Computed values

| Crystal | Symmetry | Case | Functional | Remark | Result | observed |
|---|---|---|---|---|---|---|
| Si3 Sn1 | P3m1 | - | PBE | - | density 3.518 g cm⁻³; mean NN distance 2.437 Å; cell length a 4.053 Å; cell length c 6.735 Å; average distance between Sn and its 4 nearest neighbours 2.568 Å | - |
| Ge1 Hf2 O8 Si1 | Cmmm | - | r²SCAN | - | density 7.736 g cm⁻³; mean NN distance 1.867 Å; cell length a 6.399 Å; unit-cell edge length b 6.552 Å; cell length c 5.997 Å; average distance between Hf and its 6 nearest neighbours 2.054 Å | - |
| Hg1 S1 Se1 Zn1 | P3m1 | - | r²SCAN | - | density 6.438 g cm⁻³; mean NN distance 2.421 Å; cell length a 4.083 Å; cell length c 6.734 Å; average distance between S and its 4 nearest neighbours 2.497 Å | - |
| ZnSnO2 | P4mm | 3 + 3 superlattice | PBE+D3(BJ) | - | density 5.712 g cm⁻³; mean NN distance 2.115 Å; cell length a 3.917 Å; cell length c 12.29 Å; average distance between Sn and its 4 nearest neighbours 2.261 Å; average distance between Zn and its 4 nearest neighbours 2.009 Å | - |
| As1 In4 Sb3 | Cm | - | PBE | doubtful | density 5.374 g cm⁻³ | - |
| Al1 Ga1 N4 Y2 | P3m1 | 1 + 1 superlattice | PBEsol | - | density 4.778 g cm⁻³; mean NN distance 1.999 Å; cell length a 3.491 Å; cell length c 10.88 Å; average distance between Ga and its 4 nearest neighbours 2.040 Å; average distance between Al and its 4 nearest neighbours 2.016 Å | - |
| Ge4 S2 Se1 Te1 | Pm | 2 + 2 superlattice | rVV10 | - | density 4.633 g cm⁻³; mean NN distance 2.532 Å; cell length a 4.574 Å; unit-cell edge length b 3.919 Å; cell length c 22.44 Å; β (conventional cell) 90.11 ° | - |
| Ag1 Ta1 | P4/nmm | - | PBEsol | - | density 13.89 g cm⁻³; mean NN distance 2.776 Å; cell length a 3.382 Å; cell length c 6.037 Å; average distance between Ta and its 10 nearest neighbours 2.867 Å | - |
| Ge1 Ni4 Pt1 Si2 | Pmm2 | 1 + 1 superlattice | PBE | - | density 9.256 g cm⁻³; mean NN distance 2.378 Å; cell length a 2.823 Å; unit-cell edge length b 6.719 Å; cell length c 5.285 Å; average distance between Ge and its 10 nearest neighbours 2.632 Å | - |
| Cd2 Hg2 S3 Se1 | Pmm2 | 2 + 2 superlattice | PBE | - | density 6.053 g cm⁻³; mean NN distance 2.595 Å; cell length a 4.265 Å; unit-cell edge length b 8.545 Å; cell length c 12.06 Å; average distance between Cd and its 4 nearest neighbours 2.602 Å | - |
| BiScO3 | R3c | - | PBEsol | - | density 7.419 g cm⁻³; mean NN distance 2.106 Å; cell length a 5.718 Å; cell length c 14.32 Å; average distance between Sc and its 6 nearest neighbours 2.117 Å | - |
| Ga2 N1 P1 | P3m1 | - | PBE | - | density 4.744 g cm⁻³; mean NN distance 2.090 Å; cell length a 3.554 Å; cell length c 5.902 Å; average Ga nearest-neighbor distance 2.052 Å | - |
| beta-gallium nitride | - | - | r²SCAN | - | density 6.112 g cm⁻³; mean NN distance 1.948 Å; cell length a 4.498 Å; average distance between Ga and its 4 nearest neighbours 1.948 Å | density = 6.095 g/cm³ (zincblende), a = 4.5 Å (cubic) |
| Nb1 Pb2 S4 Ta1 | P6̄m2 | 1 + 1 superlattice | PBEsol | - | density 7.978 g cm⁻³; mean NN distance 2.561 Å; cell length a 3.329 Å; cell length c 17.71 Å; average distance between Ta and its 6 nearest neighbours 2.461 Å; average distance between Nb and its 6 nearest neighbours 2.463 Å | - |
| Mo1 Ta1 | P4/nmm | 2 + 2 superlattice | PBEsol | - | density 14.03 g cm⁻³; mean NN distance 2.746 Å; cell length a 3.185 Å; cell length c 6.459 Å; average distance between Mo and its 8 nearest neighbours 2.746 Å; average distance between Ta and its 8 nearest neighbours 2.797 Å | - |
| Hf1 S4 Se4 Sn2 Zr1 | P3m1 | 1 + 1 superlattice | rev-vdW-DF2 | - | density 5.368 g cm⁻³; mean NN distance 2.644 Å; cell length a 3.742 Å; cell length c 24.26 Å; average distance between Hf and its 6 nearest neighbours 2.571 Å; average distance between Zr and its 6 nearest neighbours 2.585 Å | - |
| CuAu-ordered Ga₂SbAs | - | 1 + 1 superlattice | PBE | - | density 5.206 g cm⁻³; mean NN distance 2.564 Å; cell length a 4.233 Å; cell length c 5.983 Å; average distance between As and its 4 nearest neighbours 2.534 Å; average distance between Sb and its 4 nearest neighbours 2.652 Å | - |
| Ga1 In1 Sb2 | P4̄m2 | 3 + 3 superlattice | PBE | - | density 5.347 g cm⁻³; mean NN distance 2.774 Å; cell length a 4.544 Å; cell length c 19.32 Å; average distance between In and its 4 nearest neighbours 2.846 Å; average distance between Ga and its 4 nearest neighbours 2.725 Å | - |
| As1 C1 Cs1 Sc2 | P4mm | - | PBEsol | - | density 3.577 g cm⁻³; mean NN distance 2.564 Å; cell length a 4.402 Å; cell length c 7.420 Å; average distance between Sc and its 2 nearest neighbours 2.262 Å | - |
| Al1 As2 Ga1 | P3m1 | 3 + 3 superlattice | PBEsol | - | density 4.489 g cm⁻³; mean NN distance 2.453 Å; cell length a 3.999 Å; cell length c 19.75 Å; average distance between Ga and its 4 nearest neighbours 2.455 Å; average distance between Al and its 4 nearest neighbours 2.457 Å | - |
| Pt1 Si2 Ti1 | Pmn2₁ | - | PBEsol | - | density 8.245 g cm⁻³; mean NN distance 2.507 Å; cell length a 3.546 Å; unit-cell edge length b 5.458 Å; cell length c 6.226 Å; average distance between Si and its 8 nearest neighbours 2.569 Å | - |
| Al1 As1 Co1 Cu1 | Pmn2₁ | - | PBE | - | density 6.673 g cm⁻³; mean NN distance 2.360 Å; cell length a 3.184 Å; unit-cell edge length b 5.943 Å; cell length c 5.903 Å; average distance between Al and its 8 nearest neighbours 2.626 Å | - |
| In1 N2 Sc1 | P3m1 | - | PBEsol | - | density 5.304 g cm⁻³; mean NN distance 2.107 Å; cell length a 3.529 Å; cell length c 5.450 Å; average distance between Sc and its 4 nearest neighbours 2.099 Å | - |
| Cd2 Mg1 Te4 Zn1 | P4̄m2 | 1 + 1 superlattice | PBEsol | - | density 5.291 g cm⁻³; mean NN distance 2.740 Å; cell length a 4.498 Å; cell length c 12.79 Å; average distance between Mg and its 4 nearest neighbours 2.776 Å; average distance between Zn and its 4 nearest neighbours 2.662 Å | - |